DFT results

When Li3Y2AcS6 (C2/m) is calculated with r²SCAN, the occupation n_4d per Y atom is 1.7, the occupation n_6d per Ac atom is 1.8, the occupation n_5f per Ac atom is 0.5, the mean energy of the filled actinium 5f states measured from the valence band edge is -2.51 eV, the occupation n_3p per S atom is 4.9 and the mean energy of the filled sulfur 3p states measured from the valence band edge is -1.60 eV.
When CdIn₂GeN₄ (I-42m) is calculated with r²SCAN, the occupation n_4s per Ge atom is 0.9, the mean energy of the filled germanium 4s states measured from the valence band edge is -10.20 eV, the occupation n_4p per Ge atom is 1.2, the mean energy of the filled germanium 4p states measured from the valence band edge is -3.74 eV, the occupation n_2p per N atom is 4.3 and the mean energy of the filled nitrogen 2p states measured from the valence band edge is -2.43 eV.
When C₁₆H₁₆Cl₄N₂O₆U (P-1) is calculated with r²SCAN+rVV10, the occupation n_2p per N atom is 3.4, the mean energy of the filled nitrogen 2p states measured from the valence band edge is -6.64 eV, the occupation n_1s per H atom is 0.6, the mean energy of the filled hydrogen 1s states measured from the valence band edge is -5.93 eV, the occupation n_6d per U atom is 1.8 and the mean energy of the filled uranium 6d states measured from the valence band edge is -2.56 eV.
We ran r²SCAN on MgAg₈Ga₄ (C2/m) and found that its occupation n_4d per Ag atom is 9.8, its occupied Ag 4d band center relative to the Fermi level is -5.32 eV, its occupation n_4s per Ga atom is 1.4, its occupied Ga 4s band center relative to the Fermi level is -6.36 eV, its occupation n_4p per Ga atom is 2.6 and its occupied Ga 4p band center relative to the Fermi level is -3.47 eV.
When La₃CoGa₃Ge₂ (P-62m) is calculated with r²SCAN, the occupation n_5d per La atom is 2.2, the occupied La 5d band center relative to the Fermi level is -2.40 eV, the occupation n_4f per La atom is 0.2, the occupied La 4f band center relative to the Fermi level is -1.57 eV, the occupation n_3d per Co atom is 7.8 and the occupied Co 3d band center relative to the Fermi level is -1.54 eV.
We ran r²SCAN on YGa₂Ge₂ (P-3m1) and found that its occupation n_4d per Y atom is 2.0, its occupied Y 4d band center relative to the Fermi level is -2.93 eV, its occupation n_4s per Ga atom is 1.1, its occupied Ga 4s band center relative to the Fermi level is -6.78 eV, its occupation n_4p per Ga atom is 1.9 and its occupied Ga 4p band center relative to the Fermi level is -4.61 eV.
When Ba₂Pt₆GaSi (R-3m) is calculated with r²SCAN, the occupation n_5p per Ba atom is 6.0, the occupied Ba 5p band center relative to the Fermi level is -13.60 eV, the occupation n_5d per Pt atom is 9.1, the occupied Pt 5d band center relative to the Fermi level is -3.27 eV, the occupation n_4s per Ga atom is 1.3 and the occupied Ga 4s band center relative to the Fermi level is -7.39 eV.
We ran r²SCAN+rVV10 on BaPdCl₄ (Pbcn) and found that its occupation n_5p per Ba atom is 6.0, its mean energy of the filled barium 5p states measured from the valence band edge is -11.72 eV, its occupation n_4d per Pd atom is 8.8, its mean energy of the filled palladium 4d states measured from the valence band edge is -1.74 eV, its occupation n_3p per Cl atom is 5.6 and its mean energy of the filled chlorine 3p states measured from the valence band edge is -2.70 eV.